CoAg (space group R-3m, rhombohedral) was studied in GGA-PBE, where its volume equals 14.6 Å³/atom.